Computed values

4H-SiC(0001̄) with hydrogen surface termination, neutral Ga atom on Si's site, calculated in a cell of 0.98 square nanometers
functional: r2SCAN+rVV10
remark: a state is metallic, and so sensitive to the k-mesh; charges from the smooth valence density
Bader charge of the Ga atom (in the second atomic layer): 1.26 e
Bader charge of the Ga atom (in the fourth atomic layer): 1.27 e
Bader charge of the Ga atom (in the sixth atomic layer): 1.25 e

magnesium aluminate spinel in Fd3̄m, substitutional Ga on the Mg site (GaMg)
functional: DFT-r2SCAN
Bader charge of the Ga atom (defect charge +1): 1.96 e

amorphous GaF₃, top Ga atom (originally bonded to 5 F) carrying 3 hfac (the surface has 3 F fewer), simulation cell with a 1.39 nm² cross-section parallel to the surface
functional: r2SCAN+rVV10
remark: a state may be metastable; crowded by its periodic images; one site of one small amorphous model
Bader charge of the Ga atom: 2.12 e
total Bader charge of the ligands: -2.03 e
outward displacement of the Ga atom: 0.58 Å
length of the Ga atom's shortest bond to the surface: 1.87 Å
number of the Ga atom's remaining bonds to the surface: 1

3C-silicon carbide in F4̄3m, substitutional Ga on the C site (GaC)
functional: DFT-r2SCAN
remark: this charge state isn't settled; may be far off, from a poor partition
Bader charge of the Ga atom (defect charge +3): -0.24 e
Bader charge of the Ga atom (defect charge +2): -0.40 e
Bader charge of the Ga atom (defect charge +1): -0.70 e

alpha-quartz germanium dioxide in P3₁21, substitutional Ga on the Ge site (GaGe)
functional: DFT-r2SCAN
Bader charge of the Ga atom (defect charge +3): 1.96 e
Bader charge of the Ga atom (defect charge -1): 1.99 e

2H-tungsten disulfide, substitutional Ga on the W site (GaW)
functional: r2SCAN+rVV10
Bader charge of the Ga atom (defect charge 0): 1.30 e
Bader charge of the Ga atom (defect charge -2): 1.33 e

β-Ga₂O₃(010) slab with a fluorinated surface holding 11.6 F per nm², top Ga atom (originally bonded to 3 F and 2 O) carrying 3 Br (the surface has 3 F fewer), simulation cell with a 1.37 nm² cross-section parallel to the surface
functional: r2SCAN+rVV10
remark: a state may be metastable; the surface is metastable, as it has a lower form
Bader charge of the Ga atom: 1.67 e
total Bader charge of the ligands: -1.29 e
outward displacement of the Ga atom: 1.57 Å
length of the Ga atom's shortest bond to the surface: 1.86 Å
number of the Ga atom's remaining bonds to the surface: 2

GaN(0001), with three Cl for every four top Ga atoms, top Ga atom (originally bonded to 3 N and 2 Cl) carrying 2 hfac (the surface has 2 Cl fewer), simulation cell with a 1.05 nm² cross-section parallel to the surface
functional: r2SCAN+rVV10
remark: a state may be metastable; crowded by its periodic images; the polar slab has an unscreened field
Bader charge of the Ga atom: 1.98 e
total Bader charge of the ligands: -1.39 e
outward displacement of the Ga atom: 3.75 Å
length of the Ga atom's shortest bond to the surface: 2.39 Å
number of the Ga atom's remaining bonds to the surface: 2